{"compound": "InGaZnO4", "space_group": "P2/m", "system": "Ga on Zn's site next to a vacancy of O, with its cations ordered, on the O site with 3 In + 1 Zn neighbours at a mean 2.12 Å, net spin 0 μB at charge +3 and 1 μB at charge +2", "method": "r²SCAN", "remark": "one charge is never the lowest (negative U); the pair isn't bound at some charges; this method missed its lab check", "(2+/3+) CTL above the VBM [eV]": 1.39, "(2+/3+) CTL below the CBM [eV]": 0.40}